{"compound": "HfMnO₄", "space_group": "P2/c", "method": "DFT (r2SCAN)", "remark": "not the ground state", "largest local spin magnetic moment μ_spin [μB]": 2.574}
{"compound": "ordered Hf₀.₅Zr₀.₅Ir₂Zn", "space_group": "P4/mmm", "system": "neutral Hf(Zr), 32-site supercell", "method": "DFT (PBEsol)", "remark": "doubtful", "near-Fermi-level density of states (DOS, window half-width ≈ 0.4 eV) [states/eV per atom]": 0.197}
{"compound": "PtCu₂Al₂", "space_group": "P3m1", "system": "(112̄0) face, 6.1 Å slab", "method": "DFT (r2SCAN)", "surface energy σ [J/m^2]": 1.44}
{"compound": "ordered In₀.₆Ga₀.₄P₀.₄Sb₀.₆", "space_group": "R3m", "method": "PET-OMAD-S+D3(BJ) (machine-learned potential)", "isotropic shear modulus μ (Hill approximation) [GPa]": 21.88, "Hill-averaged Young's modulus [GPa]": 58.00, "second-order elastic constant C11 [GPa]": 84.32, "second-order elastic constant C12 [GPa]": 38.84, "second-order elastic constant C13 [GPa]": 36.74, "second-order elastic constant C33 [GPa]": 108.1}